Simulation summary

G0W0 with spin-orbit coupling predicts that tetragonal Ga2Mg2SrN4 in No. 83 has a computed band gap of 3.20 eV.